| Compound | Space group | Case | Theory | Remark | Result |
|---|---|---|---|---|---|
| InAlP2 (P-4m2) with a substitutional Si concentration of 6.8×10²⁰/cm³ (6.25% of Al lattice sites) | - | ordered alloy, periodic array of neutral dopants, at the undoped r2SCAN lattice, no spin-orbit coupling | TASK on r²SCAN geometries | not checked against measurements | band velocity renormalization v/v_undoped at the Fermi surface (corrected for Brillouin-zone folding) 0.89; spectral weight of the unfolded band at the Fermi surface 89 %; Si character of the band at the Fermi surface 6.7 %; fraction of the band on the replaced host atom prior to doping, at the Fermi surface 1.0 % |
| N2 adsorbed on Cl-precovered Rh(111) with 6.0 Cl atoms per nm² | - | 1.01 nm² cell | rev-vdW-DF2 | - | minimum adsorbate–surface N–Rh distance 1.93 Å; length of the N–N bond in the adsorbed state 1.12 Å |
| diamond (C) | - | W_C center, net spin 1 μB at charge +1 and 2 μB at charge 0 | HSE06 | such energies were too low in their lab check | vertical emission energy for radiative electron capture at charge state +1 3.95 eV; vertical defect-to-conduction-band transition energy, initial charge 0 4.11 eV; vertical PL energy, valence band hole captured by the defect at q = 0 1.19 eV; vertical photoionization energy for hole emission from charge state +1 1.34 eV |
| beta-Ga2O3 | C2/m | nearest-neighbor C_O–Cl_O pair, charge 0, spin 1/2, on the O site with 3 Ga at a mean 1.91 Å and the O site with 4 Ga at a mean 2.01 Å, about Cs symmetry, nucleus: C with 4 Ga at 1.91 to 2.19 Å, part of the defect and with the most spin | HSE06 | this charge is never the stable one | principal ¹³C hyperfine coupling constant of smallest magnitude -14.4 MHz; principal ¹³C hyperfine coupling constant of intermediate magnitude -14.9 MHz; ¹³C hyperfine principal value Azz (largest in magnitude) 162 MHz; core contribution to A_iso(¹³C) -67.6 MHz |
| diffusion of the interstitial N along the (112)[1-10] symmetric tilt grain boundary in θ-CuAl2 | - | - | PBEsol | not checked against measurements; some host atoms leave their sites in the lowest form | defect segregation energy, E_seg, from the CuAl2 bulk to the boundary (negative for attraction) -0.13 eV |
| the reaction Al(CH2CHCH2)(C2H5)* → Al(C2H5)* + CH2CHCH2* on Al-terminated NiAl(100) | - | - | RPBE//rev-vdW-DF2 | - | ETS − EIS, with the adsorbed reactant as initial state 0.10 eV |
| one V adatom on H-terminated Ru(0001) with H in every fcc hollow | - | - | transition-state theory on r²SCAN+rVV10 | this method missed its lab check on barriers | hopping rate per path in the easiest direction at 25 °C 32 s⁻¹; hopping rate per path in the easiest direction at 100 °C 6000 s⁻¹; hopping rate per path in the easiest direction at 250 °C 2.4e+06 s⁻¹; hopping rate per path in the easiest direction at 400 °C 6.6e+07 s⁻¹ |
| Hf2Si2O5N2 (amorphous) | - | reaction Hf-O + H2 → Hf-H + H-O of one molecule with one Hf-O bond, at one 2.11 Å bond picked as typical, with the attacked Hf bonded to 4 O and 2 N, and the leaving O to 1 Si and 2 Hf at angles of 97° and 100° to the bond | r²SCAN on r²SCAN+rVV10 geometries | the same calculation in r2SCAN+rVV10 missed its lab check on reaction energies; a learned potential made the glass; other bonds change too; the search is unsure in glasses with a metal; the search may have missed a lower form | ΔrE relative to the infinitely separated molecule and glass, negative if exoergic 2.51 eV |
| amorphous In-Zn mixed oxide with a molar In-to-Zn ratio of 1:3 | - | O atom (bonded to 1 In and 3 Zn; 3.44 Å from the defect) at an O vacancy (charge 0; the missing O was bonded to 4 Zn; nearest metals Zn at 1.6 Å, Zn at 1.8 Å, Zn at 1.9 Å, Zn at 2.1 Å and Zn at 3.5 Å) | LAK on r²SCAN geometries | such values missed their lab check; a learned potential made the glass | ¹⁷O quadrupolar coupling constant C_Q -2.21 MHz |
| single Cl atom inserted into amorphous Ta50C25N25 | - | in one cell, at the most stable site, with nearby atoms Ta 2.49, Ta 2.53, Ta 3.08 Å away, without zero-point energy | r²SCAN | not checked against measurements; a site's energy may be too low, if the glass itself settled; a most stable site has a host atom moved to another place, and a lower one may have been missed; a learned potential made the glass | dissolution energy per atom from gaseous Cl2 at the most stable site -1.17 eV |
| gaseous GeCl3(OSiMe3) | - | name: trichloro(trimethylsiloxy)germane | binary-encounter-Bethe (BEB) theory on G0W0 levels//ωB97X-D3(BJ) | not checked against measurements | electron energy at the peak of the ionisation cross section 72 eV |
| amorphous In-Ga-Zn oxide (In:Ga:Zn = 2:3:1) | - | Ga atom (neighbours O at 1.81, 1.83 and 1.88 Å; H at 1.56 Å; nearest metal Ga at 2.78 Å; 1.56 Å from the defect) at interstitial H (charge -1; as H on metal; nearest metals Ga at 1.6 Å, Ga at 2.3 Å, Ga at 2.5 Å, Ga at 2.7 Å and Ga at 3.0 Å) | r²SCAN | such values missed their lab check; a learned potential made the glass; usually not the lowest form at this charge | ⁷¹Ga quadrupolar coupling constant C_Q -17.8 MHz; quadrupolar asymmetry parameter ηQ 0.57 |
| O-vacancy defect near the interface of an amorphous HfO2 film on amorphous Al2O3 | - | 5.5 Å into the amorphous HfO2 from interface 1, at a site bonded to 3 Hf, Fermi level at the VBM of amorphous HfO2, against O2 molecules | r²SCAN | one site in one model; not converged with the cell's size; a lower structure may be missing; not checked against measurements | defect formation energy E_f for q = +2 -0.55 eV |
| Si3H8* dissociation to SiH3SiH2* and SiH3* on the Si-terminated NbSi2(10-12) surface at a precoverage of 5.2 I nm⁻² | - | 1.53 nm² cell | r²SCAN+rVV10//rev-vdW-DF2 | the same calculation in rev-vdW-DF2 missed its lab check on clean surfaces' barriers; DFT didn't follow the whole path; it binds differently on the clean surface; the clean surface's value is doubtful | transition-state energy relative to that on the clean surface, both referenced to the gas phase 2.00 eV |
| gas-phase dissociative electron attachment e⁻ + YCl2(NHtBu) → YCl(NHtBu) + Cl⁻ | - | - | B2GP-PLYP-D3(BJ)//ωB97X-D3(BJ) | not checked against measurements | thermodynamic threshold (T = 0 K) 1.84 eV |
| the gas-phase ion-pair formation e⁻ + In(SiMe3)Cl2 → In(SiMe3)Cl⁺ (rearranged) + Cl⁻ + e⁻ | - | - | CCSD(T)//ωB97X-D3(BJ) | not checked against measurements | thermodynamic threshold (T = 0 K) 5.33 eV |
| H atom elimination from MgH(NiPr2) upon gas-phase electron capture to leave the Mg(NiPr2)⁻ anion | - | - | r²SCAN-D4//ωB97X-D3(BJ) | not checked against measurements | thermodynamic threshold (T = 0 K) 2.01 eV |
| the reaction Ru(C6H6)(chd)* → Ru(C6H6)* + chd* on Al-terminated RuAl(100) precovered with 16.1 H per nm² | - | 1.61 nm² cell, chd: 1,3-cyclohexadiene | harmonic transition-state theory on optB88-vdW//rev-vdW-DF2 | the same calculation in rev-vdW-DF2 missed its lab check on clean surfaces' barriers; only an estimate, as no saddle converged; may be too fast, as any rise to the separated fragments isn't counted | log10(kf/s⁻¹) at 200 °C -16.1; log10(kf/s⁻¹) at 300 °C -11.1; log10(kf/s⁻¹) at 400 °C -7.6; log10 of the reactive sticking coefficient at 300 °C, neglecting site blocking by the layer -14.9 |
| reaction Hf(MeCp)2* → Hf(MeCp)* + (MeCp)* on Si-terminated HfSi(210) (axes b < c < a) | - | - | optB88-vdW//rev-vdW-DF2 | this method puts whole depositions too far uphill | ΔE of reaction with adsorbates at infinite separation -0.18 eV |
| gas-phase dissociative ionization e⁻ + Mo(vtms)(CO)4 → Mo(CO)4 + SiMe3(vinyl)⁺ + 2 e⁻ | - | vtms: vinyltrimethylsilane | B2GP-PLYP-D3(BJ)//ωB97X-D3(BJ) | not checked against measurements; a structure keeps a stray imaginary mode | thermodynamic threshold (T = 0 K) 10.95 eV |
| decomposition of adsorbed Al(Me-amd)I2 into adsorbed Al(Me-amd)I and one iodine adatom on the Al/Ir-terminated (110) surface of IrAl | - | Me-amd: N,N'-dimethylacetamidinate | optB88-vdW//rev-vdW-DF2 | the same calculation in rev-vdW-DF2 missed its lab check; the barrier may be too low, as DFT didn't follow the whole path | saddle-point energy with respect to the gaseous reactant -2.50 eV |
| clean (110) surface of molybdenum | - | band of the umbrella of CH3 bonded to C (2 modes per cell) at the reacting site after the step AlMe2(OiPr) → AlMe(OiPr)* + Me*, 1.1 nm² cell | r²SCAN+rVV10 | such values missed their lab check in r2SCAN+rVV10; the product may have lower forms | ω_harm (lowest mode of the band) 1376 1/cm; harmonic frequency ω of the band's highest-frequency mode 1393 1/cm |
| HfF4(-111) | - | reaction Hf* + 4 F* + 3 CH4(g) → Hf vacancy + HfF(CH3)3(g) + 3 HF(g) at a top Hf atom (originally bonded to 6 F), 1.78 nm² cell | HSE06-D3(BJ)//r²SCAN+rVV10 | r2SCAN+rVV10 missed its lab check on which materials etch | overall reaction energy per removed atom 9.65 eV |
| ZrSiO4 | I4_1/amd | nearest-neighbor P_Si–H_i pair, charge -1, spin 1/2, about C1 symmetry, nucleus: Si with 4 O at 1.62 to 1.63 Å, 3.01 Å from the atom with the most spin | HSE06 | this charge is never the stable one; the isotropic part lacks core polarization | ²⁹Si A-tensor principal component of least magnitude -0.20 MHz; middle principal silicon-29 HFC value by magnitude -0.35 MHz; largest-magnitude principal value of the ²⁹Si hyperfine tensor -1.51 MHz |